DFT results

SevenNet-l3i5 (machine-learned potential) run on Sr2HfTiO6 in I4/m finished: ΔEf = -3.26 eV atom⁻¹